| compound | symmetry | method | lowest zone-center optical phonon frequency (negative if imaginary) [cm-1] |
|---|---|---|---|
| NiPd3Fe4 | C2/m, no. 12 | SevenNet-0 (machine-learned potential) | -45.54 |